Calculated properties

## missing N atom near the interface of a SiO2 film on GaN(1-100), 0.5 Å into the GaN from interface 1, at a site bonded to 3 Ga + 1 Si, Fermi level at the VBM of GaN, against N2 molecules
HISS results
remark: one site in one model; the defect moves or rebonds away from this site; includes a wider rearrangement of the stack; not checked against measurements
E^f (q = +3): -3.47 eV

## AlN (10-10) facet with one Al–NH2 bond per top Al and one N–H bond per top N, reaction NH2* + H2O2 → OOH* + NH3 (surface group's replacement), simulation box cross-sectional area: 0.93 nm2
r2SCAN+rVV10 results
remark: not checked against measurements; other bonds change too
reaction energy with reactants and products at infinite separation: -0.82 eV
relative energy of the adsorbed product state before desorption (separated reactants = 0): -0.15 eV

## hydroxylated h-La2O3(0001) (10.0 OH nm⁻²), band of the Hf-O stretch of O bonded to Hf and three La (mixed with the La-O stretch of O bonded to Hf and three La; one mode per cell) at the reacting site before the step O-H* + O-HfCl3* → (O)2HfCl2* + HCl (earlier: HfCl4 binds at O-H and loses Cl as HCl), computational cell 1.2 nm² in area
r2SCAN+rVV10 results
remark: such values missed their lab check in r2SCAN+rVV10; one of several forms of this termination
harmonic frequency ω: 650 cm^-1
harmonic vibrational frequency upon H-to-D isotopic substitution: 666 cm^-1

## initially unpassivated tungsten (110) surface with bromine adsorbed to an areal density of 10.6 atoms/nm², removal of one surface atom as WBr(g), periodic surface cell, 0.85 nm² in area
rev-vdW-DF2//r2SCAN+rVV10 results
remark: not checked against measurements; an upper bound
energy of removal at the most favourable site found, using surface ligands where any are needed: 8.30 eV

## gas-phase reaction Hf(OMe)3(OiPr) → Hf(OMe)3 + OiPr
a collision-limit estimate on ωB97M-V//PBE0-D3(BJ) results
remark: not checked against measurements
log10 of an upper bound on the high-pressure rate constant in s⁻¹ at 200 °C: -34.6
log10 of an upper bound on the high-pressure rate constant in s⁻¹ at 300 °C: -25.0
log10 of an upper bound on the high-pressure rate constant in s⁻¹ at 400 °C: -18.3

## wurtzite GaN in P63mc, Cd on Ga's site next to O on N's site, in its lowest form at each charge
HSE results
remark: not checked against measurements
lowest eigenvalue of the elastic dipole tensor in charge state 0 (positive for lattice expansion): 9.6 eV
second-largest principal component of the elastic dipole tensor for charge state 0 (positive if the defect expands the lattice): 10.0 eV
P_1 in the 0 charge state (elastic dipole principal values ordered P_1 ≥ P_2 ≥ P_3, positive for dilatation of the crystal): 10.3 eV

## atomic H adsorbed on Ni-terminated δ-Ni2Si(100) (axes b < a < c) precovered with 1.9 Cl per nm², 1.05 nm² cell
optB88-vdW//rev-vdW-DF2 results
remark: the same calculation in rev-vdW-DF2 missed its lab check on clean surfaces
ΔE_f (vs. H2(g)): -0.14 eV
change in E_ads with respect to the pristine surface (positive = less strongly bound): 0.08 eV

## monoclinic zirconium(IV) oxide, Zr-site Au, charge 0, spin 1/2, about C1 symmetry, nucleus: Zr with 7 O at 2.08 to 2.18 Å, 2.08 Å from the atom with the most spin
DD-PBE0 on HSE06 geometries results
remark: this charge is never the stable one
C_Q(⁹¹Zr): -41.3 MHz
net unpaired spin inside the atomic Voronoi polyhedron: -0.018 electrons

## hydroxylated α-cristobalite SiO2(101) (single silanols, 4.9 OH/nm²), band of the symmetric Hf-O stretch of O bonded to C and Hf (mixed with the O-C stretch of CH3 bonded to O; one mode per cell) at the reacting site after the step O-Hf(OMe)3* + H2O → O-Hf(OH)(OMe)2* + MeOH (earlier: Hf(OMe)4 monomer binds at O-H and loses OMe as MeOH), computational cell 1.6 nm² in area
r2SCAN+rVV10 results
remark: the product may have lower forms; less sure, as it couples to atoms that were held
band composition (share of the assigned motion): 74 %

## β-Ga2O3 (C2/m) with Nb on 1.67% of the Ga sites (6.3×10²⁰ cm⁻³), periodic array of neutral dopants, site beside 6 O, at the undoped r2SCAN lattice, site symmetry m, no spin-orbit coupling
TASK on r2SCAN geometries results
remark: the same calculation in HSE06 missed its lab check; the band is ill-defined, so it's taken as rigid; dopant states pin the Fermi level, so the carrier count is an estimate
height of the Fermi level above the valence band top: 4.617 eV
absorption-edge blueshift: 0.560 eV

## one Ga atom on free-standing monolayer InSe with one Se vacancy in the upper face
HSE06+rVV10 on r2SCAN+rVV10 geometries results
remark: the same calculation in r2SCAN+rVV10 missed its lab check; a lower state that displaces an atom of the sheet isn't counted
E_ads at the most favorable site, referenced to the isolated atom, positive for binding: 2.27 eV
energy change from an adatom on the pristine sheet to the most stable site: -1.20 eV

## bare GaAs(110), neutral Se atom on As's site, slab model with a 1.35 nm² lateral cell
RPBE//r2SCAN+rVV10 results
remark: r2SCAN+rVV10 missed its lab check; may include the trapping of the dopant's carrier
energy change on moving the atom from the sixth layer to the top layer: -0.79 eV
E(layer 2) − E(layer 6): -0.39 eV
E_seg (layer 6 → layer 3), negative if favorable: -0.25 eV
E(layer 4) − E(layer 6): -0.19 eV